Simulation summary

With MACE-MPA-0+D3(BJ) (machine-learned potential), we obtain for tetragonal ordered Hf₀.₅Zr₀.₅O₂ (P4̄m2, no. 115) (+3.6% biaxial strain in the (001) plane) an elastic strain energy of 48.50 meV atom⁻¹ and a mean biaxial stress (tension positive) of 18.13 GPa.
With SCAN, we obtain for hexagonal NiPd (P6̄m2, no. 187) (+1.5% biaxial strain in the (10-10) plane, other dimensions held) a magnetization M of 0.60 μB/atom.
With PBE, we obtain for hexagonal BiIn₃Ni₈ (P6̄m2, no. 187) an average DOS within approximately ±0.4 eV of the Fermi level of 0.745 states/eV per atom.
With PBEsol, we obtain for rhombohedral AlYN₂ (R3̄m, no. 166) a total (electronic + ionic) dielectric constant of 34.3.
With WC, we obtain for a nanosheet of NbSSe (remark: doubtful) a vacuum work function of 5.73 eV.
Calculations on rhombohedral Be₃CdSSe₃ (R3m, no. 160) with HSE06@PBE yield a calculated bandgap of 3.46 eV.
With PBEsol, we obtain for Lu2CuS4 (I4/mmm) (on the lattice of Ce2CuS4) a calculated bandgap of 0.00 eV.
With PBEsol, we obtain for Ba2ZrPbO6 (I4/m) (+0.8% biaxial strain in the (001) plane) a strain along the (001) plane normal of -0.544 %.